NiPtCo₂Fe₄ in #12 by DFT-PBE -> minimum distance from Co to its nearest neighbors 2.541 angstrom, d_max from Co to its first coordination shell 2.625 angstrom
Fe₂CoMn in #12 by DFT-PBEsol (remark: doubtful) -> minimum distance from Co to its nearest neighbors 2.430 angstrom, d_max from Co to its first coordination shell 2.449 angstrom
Al₅Co₂ in #12 by DFT (LDA) -> minimum distance from Co to its nearest neighbors 2.439 angstrom, d_max from Co to its first coordination shell 2.670 angstrom
Co₂RhRu in #8 by DFT-PBE -> minimum distance from Co to its nearest neighbors 2.522 angstrom, d_max from Co to its first coordination shell 2.651 angstrom
CuCo₂Ru₃ in #6 by DFT-PBE -> minimum distance from Co to its nearest neighbors 2.486 angstrom, d_max from Co to its first coordination shell 2.742 angstrom
Ni₆PtCo₃Fe₂ in #6 by DFT-PBEsol -> minimum distance from Co to its nearest neighbors 2.428 angstrom, d_max from Co to its first coordination shell 2.617 angstrom
Co₃PtPd₂O₆ in #12 by DFT-PBEsol -> minimum distance from Co to its nearest neighbors 1.881 angstrom, d_max from Co to its first coordination shell 1.893 angstrom
Co₂TiZrSi₄ in #6 by DFT-PBEsol -> minimum distance from Co to its nearest neighbors 2.313 angstrom, d_max from Co to its first coordination shell 2.624 angstrom
AgCoTe₄ in #10 by rev-vdW-DF2 -> minimum distance from Co to its nearest neighbors 2.543 angstrom, d_max from Co to its first coordination shell 2.585 angstrom
MoCoGe₂ in #4 by DFT-PBEsol -> minimum distance from Co to its nearest neighbors 2.353 angstrom, d_max from Co to its first coordination shell 3.040 angstrom
Ni₂TiCoGe₄ in #6 by DFT-PBEsol -> minimum distance from Co to its nearest neighbors 2.339 angstrom, d_max from Co to its first coordination shell 2.979 angstrom
Ru3Ir2Co in C2/m by DFT-PBEsol -> minimum distance from Co to its nearest neighbors 2.585 angstrom, d_max from Co to its first coordination shell 2.659 angstrom
monoclinic CoSb2 in P21/c by DFT-PBE -> minimum distance from Co to its nearest neighbors 2.514 angstrom, d_max from Co to its first coordination shell 2.607 angstrom
TiPt2CoSi4 in Pm by DFT-PBE -> minimum distance from Co to its nearest neighbors 2.328 angstrom, d_max from Co to its first coordination shell 2.441 angstrom
Co₄YLaP₄ in #12 by DFT-PBE -> minimum distance from Co to its nearest neighbors 2.221 angstrom, d_max from Co to its first coordination shell 2.303 angstrom
AlNiCo in #8 by DFT-PBE -> minimum distance from Co to its nearest neighbors 2.401 angstrom, d_max from Co to its first coordination shell 3.056 angstrom
NiCoGeSi in #31, biaxial ε_∥ = -1.2%, (001) plane by DFT-PBE (remark: doubtful) -> minimum distance from Co to its nearest neighbors 2.338 angstrom, d_max from Co to its first coordination shell 2.813 angstrom
Al₃Ni₂Co₂ in #166, biaxial ε_∥ = +1.2%, (0001) plane by DFT-PBEsol (remark: doubtful) -> minimum distance from Co to its nearest neighbors 2.450 angstrom
Pt₃CoSi₄ in #6 by DFT-PBEsol -> minimum distance from Co to its nearest neighbors 2.303 angstrom, d_max from Co to its first coordination shell 2.857 angstrom
CuRhCo₆Ta₄ in #8 by DFT-PBEsol -> minimum distance from Co to its nearest neighbors 2.321 angstrom, d_max from Co to its first coordination shell 2.923 angstrom
CoPt₅Si₂Ge in #6 by DFT-PBEsol -> minimum distance from Co to its nearest neighbors 2.314 angstrom, d_max from Co to its first coordination shell 2.364 angstrom
NiCo₃Si₈ in #12 by DFT-PBE -> minimum distance from Co to its nearest neighbors 2.305 angstrom, d_max from Co to its first coordination shell 2.333 angstrom
PdCoSi₂ in #4 by DFT-PBEsol -> minimum distance from Co to its nearest neighbors 2.351 angstrom, d_max from Co to its first coordination shell 2.879 angstrom
NiCo₅ in #10 by DFT-PBEsol -> minimum distance from Co to its nearest neighbors 2.432 angstrom, d_max from Co to its first coordination shell 2.461 angstrom
CoV2Se4 in C2/m by DFT-r2SCAN -> minimum distance from Co to its nearest neighbors 2.408 angstrom, d_max from Co to its first coordination shell 2.457 angstrom
Co4InBi in P-6m2, at 12 GPa by DFT-PBEsol (remark: doubtful) -> minimum distance from Co to its nearest neighbors 2.432 angstrom
Co₅Ru in #12 by DFT-PBEsol -> minimum distance from Co to its nearest neighbors 2.415 angstrom, d_max from Co to its first coordination shell 2.529 angstrom
ScZrCo2In in Cmmm, at 7.5 GPa by DFT (LDA) (remark: doubtful) -> minimum distance from Co to its nearest neighbors 2.335 angstrom
IrCoNi2Si4 in Pm by DFT-PBEsol -> minimum distance from Co to its nearest neighbors 2.297 angstrom, d_max from Co to its first coordination shell 2.772 angstrom
CdCoCl4 in C2/m by rev-vdW-DF2 -> minimum distance from Co to its nearest neighbors 2.442 angstrom, d_max from Co to its first coordination shell 2.457 angstrom